Calculated properties

crystal & symmetry & functional & result \\
\hline
K2Na2OBr2 & I4/mmm & the study of doping limits (r2SCAN+rVV10, against HSE06's band edges) & upper limit of the Fermi level under n-type doping, measured down from the CBM -0.45 eV \\
Sr2InTaO6 & I4/m & the study of doping limits (r2SCAN, against HSE06's band edges) & upper limit of the Fermi level under n-type doping, measured down from the CBM 1.71 eV; p-type doping limit relative to the valence band maximum 1.84 eV; lower of the n-type and p-type doping limits 1.71 eV \\
BiRhSe (bismuth rhodium selenide) & P213 & the study of doping limits (r2SCAN, against HSE06's band edges) & upper limit of the Fermi level under n-type doping, measured down from the CBM -0.63 eV; p-type doping limit relative to the valence band maximum -0.43 eV \\
Ti3Sn7O20 (titanium tin oxide) & Cmmm & the study of doping limits (r2SCAN, against HSE06's band edges) & upper limit of the Fermi level under n-type doping, measured down from the CBM -0.428 eV; p-type doping limit relative to the valence band maximum 1.01 eV \\
Ag2TeO3 & P21/c & the study of doping limits (r2SCAN, against HSE06's band edges) & upper limit of the Fermi level under n-type doping, measured down from the CBM 1.40 eV \\
BiGa2S4 (bismuth gallium sulfide) & P4/nnc & the study of doping limits (r2SCAN, against HSE06's band edges) & upper limit of the Fermi level under n-type doping, measured down from the CBM 0.72 eV \\
InNbO3 (indium niobium oxide) & P1 & the study of doping limits (r2SCAN, against HSE06's band edges) & upper limit of the Fermi level under n-type doping, measured down from the CBM 0.20 eV \\
Ba2CuScO4 (barium copper scandium oxide) & P4/mmm & the study of doping limits (r2SCAN, against HSE06's band edges) & upper limit of the Fermi level under n-type doping, measured down from the CBM 0.73 eV; p-type doping limit relative to the valence band maximum 0.51 eV \\
chalcopyrite CdSnP2 & I-42d & the study of doping limits (r2SCAN+rVV10, against HSE06's band edges) & upper limit of the Fermi level under n-type doping, measured down from the CBM -0.28 eV; p-type doping limit relative to the valence band maximum 0.13 eV; larger of the doping-limit offsets E_C − E_lim(n) and E_lim(p) − E_V 0.13 eV \\
CdZn2Se3 & Cc & the study of doping limits (r2SCAN, against HSE06's band edges) & upper limit of the Fermi level under n-type doping, measured down from the CBM -0.44 eV; p-type doping limit relative to the valence band maximum -0.33 eV; lower of the n-type and p-type doping limits -0.44 eV \\
Te4O9 & R-3 & the study of doping limits (r2SCAN+rVV10, against HSE06's band edges) & upper limit of the Fermi level under n-type doping, measured down from the CBM 0.48 eV; p-type doping limit relative to the valence band maximum 1.02 eV \\
BaZn2O3 (barium zinc oxide) & Immm & the study of doping limits (r2SCAN, against HSE06's band edges) & upper limit of the Fermi level under n-type doping, measured down from the CBM 0.27 eV; p-type doping limit relative to the valence band maximum 0.68 eV \\
CuGa2AsTe2 & I-4m2 & the study of doping limits (r2SCAN+rVV10, against HSE06's band edges) & upper limit of the Fermi level under n-type doping, measured down from the CBM 0.39 eV; p-type doping limit relative to the valence band maximum -0.37 eV; larger of the doping-limit offsets E_C − E_lim(n) and E_lim(p) − E_V 0.39 eV \\
Mg2Si2AsP3 & C2 & the study of doping limits (r2SCAN, against HSE06's band edges) & upper limit of the Fermi level under n-type doping, measured down from the CBM -0.28 eV; p-type doping limit relative to the valence band maximum 0.31 eV; larger of the doping-limit offsets E_C − E_lim(n) and E_lim(p) − E_V 0.31 eV \\
BaTi2O5 & Pnma & the study of doping limits (r2SCAN, against HSE06's band edges) & upper limit of the Fermi level under n-type doping, measured down from the CBM -0.27 eV; p-type doping limit relative to the valence band maximum 1.52 eV \\
ZrS2 (zirconium sulfide) & P-3m1 & the study of doping limits (r2SCAN+rVV10, against HSE06's band edges) & upper limit of the Fermi level under n-type doping, measured down from the CBM -0.73 eV \\
Mg3WN4 (magnesium tungsten nitride) & Pmn21 & the study of doping limits (r2SCAN, against HSE06's band edges) & upper limit of the Fermi level under n-type doping, measured down from the CBM 0.14 eV; p-type doping limit relative to the valence band maximum 0.74 eV; lower of the n-type and p-type doping limits 0.14 eV \\
AgMg2InTe4 & I-42m & the study of doping limits (r2SCAN, against HSE06's band edges) & upper limit of the Fermi level under n-type doping, measured down from the CBM 0.439 eV; p-type doping limit relative to the valence band maximum 0.58 eV \\
ordered Ga0.875Al0.125Sb & F-43m & the study of doping limits (r2SCAN, against HSE06's band edges) & upper limit of the Fermi level under n-type doping, measured down from the CBM -0.27 eV; p-type doping limit relative to the valence band maximum -0.77 eV \\
LaCuTeS & P21/c & the study of doping limits (r2SCAN, against HSE06's band edges) & upper limit of the Fermi level under n-type doping, measured down from the CBM 0.321 eV; p-type doping limit relative to the valence band maximum -0.35 eV \\
α-SnS & Pnma & the study of doping limits (r2SCAN+rVV10, against HSE06's band edges) & upper limit of the Fermi level under n-type doping, measured down from the CBM 0.08 eV; p-type doping limit relative to the valence band maximum -0.44 eV \\
Ag2Ga2SeS3 & C2 & the study of doping limits (r2SCAN, against HSE06's band edges) & upper limit of the Fermi level under n-type doping, measured down from the CBM 0.531 eV; p-type doping limit relative to the valence band maximum -0.02 eV \\
Cu2CdO4 (copper cadmium oxide) & I41/a & the study of doping limits (r2SCAN, against HSE06's band edges) & upper limit of the Fermi level under n-type doping, measured down from the CBM -1.55 eV; p-type doping limit relative to the valence band maximum 0.19 eV \\
β-Ca3N2 & - & the study of doping limits (r2SCAN, against HSE06's band edges) & upper limit of the Fermi level under n-type doping, measured down from the CBM -0.75 eV; p-type doping limit relative to the valence band maximum 0.57 eV \\
SrLaInO4 (strontium lanthanum indium oxide) & Pca21 & the study of doping limits (r2SCAN, against HSE06's band edges) & upper limit of the Fermi level under n-type doping, measured down from the CBM 1.50 eV; p-type doping limit relative to the valence band maximum 1.56 eV \\
NaGaTe2 (sodium gallium telluride) & I4/mcm & the study of doping limits (r2SCAN, against HSE06's band edges) & upper limit of the Fermi level under n-type doping, measured down from the CBM 0.079 eV; p-type doping limit relative to the valence band maximum -0.14 eV \\
CuZn2GaTe4 & I-42m & the study of doping limits (r2SCAN, against HSE06's band edges) & upper limit of the Fermi level under n-type doping, measured down from the CBM 0.825 eV; p-type doping limit relative to the valence band maximum 0.08 eV \\
ZnAl2Se4 & I-4 & the study of doping limits (r2SCAN, against HSE06's band edges) & upper limit of the Fermi level under n-type doping, measured down from the CBM 0.409 eV; p-type doping limit relative to the valence band maximum 0.88 eV \\
ordered Mg0.25Zn0.75Te & I-42m & the study of doping limits (r2SCAN, against HSE06's band edges) & upper limit of the Fermi level under n-type doping, measured down from the CBM 0.33 eV; p-type doping limit relative to the valence band maximum -0.27 eV; lower of the n-type and p-type doping limits -0.27 eV \\
RuP3 (ruthenium phosphide) & P-1 & the study of doping limits (r2SCAN, against HSE06's band edges) & upper limit of the Fermi level under n-type doping, measured down from the CBM -0.70 eV; p-type doping limit relative to the valence band maximum -0.31 eV \\
Cu2InBSe4 & I-4 & the study of doping limits (r2SCAN, against HSE06's band edges) & upper limit of the Fermi level under n-type doping, measured down from the CBM 1.04 eV; p-type doping limit relative to the valence band maximum -0.27 eV; lower of the n-type and p-type doping limits -0.27 eV \\
kawazulite (Bi2Te2Se) & - & the study of doping limits (r2SCAN+rVV10, against HSE06's band edges) & upper limit of the Fermi level under n-type doping, measured down from the CBM -0.27 eV; p-type doping limit relative to the valence band maximum -0.16 eV; larger of the doping-limit offsets E_C − E_lim(n) and E_lim(p) − E_V -0.16 eV \\